Relaxed structures from a DFT study of interstitial F at the 90° Shockley partial in Si (Fd-3m)

They can include metastable forms and reference structures, such as a clean host or a free molecule. Learned potentials proposed many of the starting structures, and made any amorphous part.

The defect in the dipole's cell (FSi576, charge +1), relaxed in r2SCAN:
577
Lattice="18.8433 -18.9121 -0.0004 21.0148 18.9121 -0.0003 0 0 15.3992" pbc="T T T"
Si 16.452 -12.997 0.039
Si 23.087 -12.981 0.043
Si 18.668 -12.205 0.036
Si 25.26 -12.14 0.04
Si 11.926 -9.855 0.028
Si 7.475 -6.65 0.046
Si 9.706 -5.789 0.043
Si 30.653 3.457 0.01
Si 30.689 5.849 0.014
Si 32.936 6.655 0.035
Si 26.249 9.063 0.001
Si 28.487 9.866 0.028
Si 15.187 12.167 0.038
Si 21.767 12.201 0.029
Si 17.385 12.931 0.008
Si 23.978 12.997 0.041
Si 17.331 15.263 0.022
Si 21.012 -16.149 0.089
Si 16.553 -15.355 0.081
Si 9.698 -3.372 0.064
Si 31.882 -2.912 0.094
Si 5.08 -2.745 0.099
Si 38.14 -0.411 0.085
Si 35.951 0.41 0.067
Si 35.357 2.729 0.091
Si 8.643 2.902 0.127
Si 4.345 3.576 0.095
Si 23.888 15.356 0.077
Si 19.483 16.131 0.061
Si 4.752 -0.389 0.249
Si 2.499 0.406 0.17
Si 31.985 -0.613 0.45
Si 9.09 0.623 0.526
Si 11.357 0.63 1.424
F 33.467 -0.356 1.542
Si 15.734 -0.399 1.695
Si 24.648 0.404 1.729
Si 19.887 -3.552 1.836
Si 13.146 -3.477 1.823
Si 26.453 -3.545 1.848
Si 15.444 -2.745 1.823
Si 22.123 -2.742 1.833
Si 22.389 -0.391 1.769
Si 28.783 -0.421 1.757
Si 17.994 0.391 1.763
Si 18.273 2.74 1.823
Si 24.943 2.751 1.84
Si 11.77 2.913 1.785
Si 20.508 3.544 1.838
Si 13.984 3.598 1.807
Si 14.047 5.937 1.848
Si 15.266 -9.88 1.923
Si 21.948 -9.839 1.92
Si 28.525 -9.781 1.873
Si 17.503 -9.082 1.915
Si 24.145 -9.024 1.915
Si 30.752 -6.755 1.873
Si 17.544 -6.712 1.877
Si 24.17 -6.678 1.881
Si 13.082 -5.859 1.877
Si 19.779 -5.914 1.873
Si 26.377 -5.891 1.868
Si 28.665 -2.786 1.877
Si 27.235 3.497 1.85
Si 20.624 5.901 1.873
Si 27.317 5.875 1.89
Si 16.254 6.699 1.871
Si 22.854 6.698 1.884
Si 9.686 6.812 1.864
Si 16.283 9.042 1.911
Si 22.897 9.06 1.918
Si 11.909 9.833 1.87
Si 18.485 9.832 1.917
Si 25.126 9.85 1.93
Si 17.699 -16.151 2.005
Si 19.895 -15.35 2.007
Si 19.785 -12.995 1.965
Si 15.268 -12.269 1.953
Si 21.984 -12.194 1.961
Si 10.808 -9.03 1.952
Si 10.826 -6.624 1.956
Si 32.942 -5.961 1.974
Si 6.321 -5.883 1.977
Si 6.253 -3.512 2.013
Si 35.151 -2.947 1.996
Si 8.472 -2.648 2.025
Si 35.145 -0.625 1.976
Si 31.677 2.674 2.001
Si 5.44 2.773 2.031
Si 34.049 3.373 1.988
Si 7.567 3.669 2.039
Si 34.04 5.797 1.961
Si 7.508 6.002 1.969
Si 29.574 6.643 1.954
Si 29.599 9.043 1.954
Si 18.464 12.181 1.956
Si 25.111 12.219 1.962
Si 20.657 12.985 1.962
Si 20.565 15.339 1.999
Si 22.754 16.147 2.012
Si 32.917 -3.615 2.063
Si 1.442 -0.404 2.096
Si 39.055 0.404 2.074
Si 5.814 0.426 2.199
Si 30.913 0.416 2.233
Si 8.091 -0.31 2.386
Si 12.371 -0.305 3.419
Si 14.662 0.404 3.595
Si 12.026 -2.648 3.74
Si 19.067 -0.406 3.694
Si 25.544 -0.397 3.722
Si 21.319 0.403 3.706
Si 27.741 0.38 3.667
Si 14.988 2.748 3.724
Si 10.769 3.763 3.735
Si 18.623 -9.858 3.844
Si 25.223 -9.821 3.843
Si 14.158 -9.063 3.843
Si 20.839 -9.061 3.839
Si 27.42 -9.043 3.8
Si 14.192 -6.679 3.805
Si 20.868 -6.703 3.803
Si 27.421 -6.724 3.789
Si 29.641 -6.044 3.788
Si 16.445 -5.912 3.796
Si 23.081 -5.898 3.8
Si 29.65 -3.739 3.779
Si 16.545 -3.547 3.754
Si 23.171 -3.546 3.768
Si 18.805 -2.758 3.758
Si 25.384 -2.752 3.765
Si 28.287 2.698 3.818
Si 21.589 2.754 3.762
Si 17.21 3.535 3.752
Si 23.845 3.549 3.771
Si 17.318 5.891 3.791
Si 23.958 5.911 3.806
Si 10.775 6.069 3.777
Si 12.993 6.746 3.776
Si 19.534 6.688 3.803
Si 26.208 6.686 3.821
Si 19.576 9.043 3.84
Si 12.997 9.068 3.798
Si 15.197 9.83 3.838
Si 21.788 9.843 3.849
Si 21.008 -16.154 3.94
Si 16.52 -15.375 3.907
Si 16.432 -13.013 3.881
Si 23.081 -12.99 3.892
Si 18.652 -12.219 3.879
Si 25.253 -12.154 3.888
Si 11.921 -9.867 3.871
Si 7.476 -6.652 3.897
Si 9.707 -5.79 3.893
Si 9.7 -3.373 3.913
Si 35.309 2.722 3.911
Si 4.34 3.57 3.945
Si 30.672 5.832 3.912
Si 32.924 6.638 3.887
Si 26.249 9.064 3.852
Si 28.488 9.863 3.881
Si 15.177 12.164 3.893
Si 21.766 12.201 3.885
Si 17.369 12.941 3.904
Si 23.978 12.996 3.893
Si 23.886 15.354 3.931
Si 19.455 16.138 3.935
Si 31.767 -2.844 3.976
Si 5.079 -2.747 3.95
Si 37.93 -0.421 3.974
Si 2.499 0.403 4.027
Si 35.63 0.368 4.033
Si 8.644 2.901 3.976
Si 30.622 3.435 3.958
Si 17.307 15.276 3.979
Si 4.753 -0.391 4.101
Si 31.137 -0.605 4.381
Si 9.094 0.623 4.375
Si 11.36 0.631 5.273
Si 28.934 -0.643 5.372
Si 15.736 -0.399 5.546
Si 17.996 0.389 5.616
Si 11.77 2.914 5.635
Si 28.516 -9.792 5.723
Si 30.732 -6.783 5.722
Si 17.55 -6.701 5.728
Si 24.146 -6.708 5.729
Si 13.084 -5.861 5.726
Si 19.781 -5.909 5.725
Si 26.35 -5.944 5.712
Si 19.883 -3.551 5.692
Si 26.393 -3.613 5.689
Si 13.148 -3.478 5.672
Si 28.599 -2.93 5.678
Si 15.446 -2.746 5.673
Si 22.114 -2.744 5.693
Si 22.329 -0.39 5.663
Si 24.551 0.423 5.655
Si 18.273 2.738 5.674
Si 24.917 2.763 5.711
Si 20.508 3.543 5.692
Si 27.205 3.526 5.739
Si 13.983 3.598 5.656
Si 14.046 5.938 5.697
Si 20.624 5.9 5.725
Si 16.252 6.7 5.719
Si 22.854 6.698 5.737
Si 9.682 6.804 5.714
Si 11.9 9.813 5.723
Si 17.672 -16.155 5.842
Si 19.875 -15.358 5.849
Si 13.079 -13.029 5.814
Si 19.772 -13.003 5.81
Si 15.306 -12.222 5.803
Si 21.972 -12.207 5.808
Si 21.934 -9.854 5.769
Si 15.285 -9.85 5.772
Si 17.517 -9.065 5.764
Si 10.81 -9.034 5.801
Si 24.13 -9.048 5.763
Si 10.828 -6.627 5.804
Si 32.909 -5.975 5.811
Si 6.323 -5.884 5.827
Si 34.158 3.509 5.843
Si 27.306 5.894 5.759
Si 7.504 5.997 5.819
Si 29.566 6.654 5.828
Si 16.28 9.044 5.759
Si 29.598 9.049 5.814
Si 22.898 9.059 5.77
Si 18.484 9.827 5.774
Si 25.127 9.85 5.782
Si 18.462 12.173 5.822
Si 25.113 12.219 5.812
Si 20.651 12.992 5.813
Si 32.849 -3.64 5.88
Si 6.255 -3.513 5.861
Si 34.989 -2.785 5.862
Si 8.475 -2.648 5.873
Si 1.404 -0.407 5.926
Si 38.996 0.397 5.904
Si 31.923 2.68 5.864
Si 5.439 2.77 5.879
Si 7.566 3.666 5.888
Si 20.56 15.349 5.858
Si 22.75 16.149 5.862
Si 34.564 -0.448 5.984
Si 5.82 0.425 6.046
Si 8.096 -0.31 6.234
Si 32.278 0.34 6.17
Si 12.373 -0.305 7.268
Si 27.996 0.319 7.355
Si 14.663 0.405 7.446
Si 25.709 -0.399 7.499
Si 27.419 -6.73 7.64
Si 29.639 -6.052 7.64
Si 16.447 -5.909 7.648
Si 29.641 -3.748 7.616
Si 16.543 -3.546 7.607
Si 23.186 -3.537 7.62
Si 18.801 -2.758 7.614
Si 25.405 -2.745 7.605
Si 12.028 -2.648 7.589
Si 19.046 -0.405 7.564
Si 21.286 0.407 7.589
Si 28.369 2.665 7.617
Si 14.986 2.75 7.575
Si 21.58 2.756 7.622
Si 17.208 3.534 7.601
Si 23.834 3.558 7.638
Si 10.769 3.763 7.586
Si 17.316 5.89 7.639
Si 10.775 6.068 7.627
Si 12.993 6.744 7.628
Si 12.997 9.064 7.65
Si 16.447 -12.998 7.733
Si 23.077 -12.992 7.739
Si 18.663 -12.209 7.731
Si 25.25 -12.157 7.737
Si 11.925 -9.856 7.725
Si 18.631 -9.849 7.695
Si 25.22 -9.825 7.693
Si 14.164 -9.056 7.694
Si 20.846 -9.055 7.69
Si 27.417 -9.049 7.652
Si 14.194 -6.674 7.657
Si 20.876 -6.696 7.655
Si 7.478 -6.648 7.749
Si 23.09 -5.893 7.651
Si 9.71 -5.79 7.741
Si 30.704 5.801 7.747
Si 23.953 5.918 7.665
Si 19.533 6.684 7.654
Si 26.203 6.696 7.684
Si 32.94 6.655 7.739
Si 19.576 9.039 7.691
Si 26.248 9.071 7.709
Si 15.195 9.837 7.685
Si 21.786 9.844 7.697
Si 28.488 9.869 7.737
Si 15.167 12.172 7.729
Si 21.766 12.204 7.73
Si 17.347 12.989 7.732
Si 23.978 12.998 7.74
Si 21 -16.154 7.781
Si 16.544 -15.358 7.767
Si 9.703 -3.374 7.762
Si 31.77 -2.876 7.821
Si 5.081 -2.745 7.796
Si 37.933 -0.405 7.837
Si 35.344 2.748 7.777
Si 8.644 2.901 7.826
Si 30.705 3.384 7.769
Si 4.335 3.568 7.79
Si 17.254 15.341 7.778
Si 23.889 15.357 7.777
Si 19.429 16.153 7.778
Si 4.746 -0.39 7.936
Si 2.487 0.403 7.852
Si 35.663 0.389 7.875
Si 31.319 -0.597 8.212
Si 9.099 0.625 8.222
Si 11.362 0.632 9.122
Si 29.063 -0.607 9.182
Si 15.727 -0.398 9.403
Si 26.431 -3.582 9.533
Si 13.146 -3.477 9.524
Si 19.893 -3.545 9.543
Si 28.648 -2.892 9.519
Si 15.443 -2.745 9.526
Si 22.129 -2.739 9.542
Si 22.401 -0.39 9.488
Si 17.982 0.393 9.479
Si 24.663 0.405 9.45
Si 18.265 2.741 9.528
Si 24.957 2.752 9.544
Si 11.77 2.915 9.486
Si 20.499 3.544 9.546
Si 13.982 3.602 9.509
Si 15.291 -9.843 9.623
Si 21.944 -9.844 9.62
Si 28.517 -9.793 9.574
Si 17.523 -9.059 9.616
Si 24.14 -9.036 9.614
Si 30.737 -6.783 9.575
Si 17.556 -6.696 9.579
Si 24.162 -6.692 9.58
Si 13.084 -5.858 9.577
Si 19.789 -5.904 9.576
Si 26.368 -5.921 9.562
Si 27.257 3.492 9.55
Si 14.044 5.942 9.551
Si 20.621 5.898 9.576
Si 27.327 5.871 9.592
Si 16.253 6.7 9.567
Si 22.848 6.703 9.589
Si 9.682 6.803 9.565
Si 16.28 9.042 9.601
Si 22.897 9.063 9.618
Si 11.901 9.813 9.575
Si 18.479 9.84 9.612
Si 25.124 9.857 9.632
Si 18.454 12.193 9.644
Si 17.697 -16.145 9.696
Si 19.893 -15.349 9.701
Si 13.088 -13.02 9.668
Si 19.784 -12.994 9.661
Si 15.315 -12.214 9.655
Si 21.982 -12.198 9.659
Si 10.813 -9.029 9.653
Si 10.828 -6.624 9.656
Si 32.918 -5.981 9.662
Si 6.323 -5.877 9.674
Si 32.864 -3.648 9.725
Si 6.258 -3.508 9.708
Si 35 -2.77 9.71
Si 8.477 -2.647 9.721
Si 39.045 0.409 9.734
Si 31.953 2.659 9.722
Si 5.435 2.771 9.726
Si 34.177 3.519 9.696
Si 7.562 3.666 9.737
Si 7.503 5.997 9.669
Si 29.587 6.635 9.66
Si 29.606 9.039 9.657
Si 25.114 12.224 9.66
Si 20.65 12.994 9.655
Si 20.556 15.349 9.688
Si 22.749 16.15 9.703
Si 1.434 -0.402 9.769
Si 34.63 -0.422 9.846
Si 5.822 0.426 9.883
Si 8.097 -0.309 10.077
Si 32.348 0.321 10.074
Si 12.364 -0.304 11.121
Si 28.068 0.327 11.195
Si 25.766 -0.392 11.343
Si 14.653 0.405 11.299
Si 12.024 -2.648 11.44
Si 19.075 -0.404 11.403
Si 21.333 0.403 11.418
Si 14.984 2.749 11.426
Si 10.767 3.764 11.436
Si 18.639 -9.841 11.546
Si 25.226 -9.817 11.544
Si 14.168 -9.051 11.545
Si 20.854 -9.047 11.541
Si 27.423 -9.04 11.503
Si 14.197 -6.67 11.507
Si 20.886 -6.689 11.505
Si 27.429 -6.719 11.491
Si 29.649 -6.038 11.492
Si 16.45 -5.905 11.498
Si 23.102 -5.883 11.501
Si 29.661 -3.733 11.468
Si 16.548 -3.542 11.457
Si 23.206 -3.528 11.468
Si 18.808 -2.754 11.462
Si 25.431 -2.734 11.452
Si 28.391 2.673 11.466
Si 21.593 2.754 11.462
Si 17.204 3.539 11.454
Si 23.849 3.549 11.467
Si 17.313 5.895 11.49
Si 23.959 5.912 11.504
Si 10.773 6.07 11.479
Si 19.531 6.687 11.499
Si 26.209 6.688 11.514
Si 12.99 6.752 11.482
Si 19.576 9.04 11.527
Si 12.995 9.075 11.507
Si 26.25 9.066 11.549
Si 15.201 9.825 11.532
Si 21.787 9.845 11.544
Si 21.009 -16.149 11.635
Si 16.565 -15.346 11.619
Si 16.46 -12.987 11.585
Si 23.082 -12.987 11.592
Si 18.674 -12.2 11.582
Si 25.255 -12.151 11.588
Si 11.929 -9.851 11.577
Si 7.475 -6.646 11.593
Si 9.708 -5.788 11.592
Si 9.699 -3.372 11.613
Si 5.084 -2.744 11.642
Si 35.372 2.758 11.625
Si 30.727 3.39 11.612
Si 4.341 3.573 11.643
Si 30.714 5.807 11.594
Si 32.949 6.662 11.591
Si 28.487 9.872 11.573
Si 15.184 12.154 11.569
Si 21.769 12.203 11.572
Si 17.36 12.979 11.574
Si 23.98 12.998 11.587
Si 17.281 15.329 11.607
Si 23.893 15.356 11.619
Si 19.452 16.149 11.618
Si 31.8 -2.89 11.675
Si 38.016 -0.402 11.666
Si 2.524 0.411 11.69
Si 35.781 0.409 11.69
Si 8.641 2.903 11.676
Si 4.768 -0.388 11.782
Si 31.382 -0.614 12.104
Si 9.087 0.624 12.075
Si 11.352 0.631 12.974
Si 29.119 -0.589 13.054
Si 15.733 -0.399 13.246
Si 22.42 -0.388 13.335
Si 17.992 0.392 13.314
Si 24.691 0.406 13.293
Si 11.767 2.913 13.336
Si 28.52 -9.783 13.427
Si 30.737 -6.75 13.44
Si 17.559 -6.692 13.428
Si 24.172 -6.684 13.431
Si 13.083 -5.858 13.427
Si 19.792 -5.901 13.425
Si 26.38 -5.908 13.413
Si 26.448 -3.57 13.385
Si 13.146 -3.477 13.374
Si 19.901 -3.542 13.39
Si 28.666 -2.864 13.368
Si 15.444 -2.745 13.374
Si 22.139 -2.735 13.388
Si 18.272 2.741 13.373
Si 24.951 2.755 13.385
Si 20.508 3.545 13.388
Si 27.239 3.505 13.379
Si 13.98 3.599 13.358
Si 14.045 5.938 13.398
Si 20.623 5.903 13.421
Si 27.319 5.881 13.432
Si 16.251 6.703 13.421
Si 22.854 6.698 13.432
Si 9.684 6.811 13.417
Si 11.898 9.837 13.434
Si 13.102 -13.01 13.519
Si 19.788 -12.99 13.515
Si 15.325 -12.206 13.506
Si 21.986 -12.192 13.512
Si 15.296 -9.837 13.474
Si 21.949 -9.838 13.471
Si 17.527 -9.055 13.466
Si 10.811 -9.028 13.503
Si 24.146 -9.028 13.465
Si 10.827 -6.623 13.506
Si 32.941 -6.011 13.504
Si 6.321 -5.882 13.525
Si 32.916 -3.69 13.55
Si 35.044 -2.8 13.543
Si 34.203 3.532 13.548
Si 7.506 6.002 13.52
Si 29.572 6.661 13.487
Si 16.281 9.046 13.458
Si 22.897 9.06 13.466
Si 29.599 9.056 13.496
Si 18.487 9.823 13.455
Si 25.127 9.85 13.478
Si 18.472 12.167 13.477
Si 25.112 12.22 13.509
Si 20.661 12.986 13.501
Si 20.577 15.339 13.528
Si 22.765 16.148 13.548
Si 17.701 -16.144 13.552
Si 19.897 -15.344 13.557
Si 6.253 -3.51 13.56
Si 8.472 -2.647 13.573
Si 1.487 -0.399 13.607
Si 34.795 -0.439 13.632
Si 39.125 0.421 13.555
Si 31.978 2.699 13.572
Si 5.439 2.773 13.579
Si 7.566 3.669 13.589
Si 5.812 0.426 13.745
Si 32.577 0.39 13.815
Si 8.089 -0.309 13.934
Si 12.368 -0.305 14.968
Si 14.659 0.404 15.145
Si 28.099 0.351 15.067
Si 19.067 -0.404 15.243
Si 25.783 -0.394 15.196
Si 27.449 -6.683 15.347
Si 16.447 -5.909 15.347
Si 23.1 -5.883 15.35
Si 16.546 -3.545 15.304
Si 23.207 -3.527 15.317
Si 18.805 -2.756 15.307
Si 25.436 -2.733 15.305
Si 12.024 -2.648 15.29
Si 21.319 0.405 15.251
Si 14.987 2.749 15.273
Si 28.353 2.704 15.297
Si 21.592 2.755 15.309
Si 17.209 3.536 15.3
Si 23.85 3.549 15.316
Si 10.768 3.763 15.286
Si 17.317 5.893 15.339
Si 10.775 6.069 15.328
Si 12.993 6.746 15.328
Si 13 9.068 15.35
Si 18.634 -9.846 15.397
Si 25.237 -9.802 15.395
Si 14.163 -9.057 15.395
Si 20.85 -9.049 15.391
Si 27.436 -9.013 15.355
Si 14.194 -6.674 15.357
Si 20.884 -6.69 15.354
Si 29.665 -5.954 15.358
Si 29.673 -3.616 15.352
Si 23.958 5.911 15.354
Si 19.534 6.689 15.351
Si 26.209 6.684 15.366
Si 19.576 9.044 15.384
Si 15.2 9.832 15.392
Si 21.788 9.843 15.395
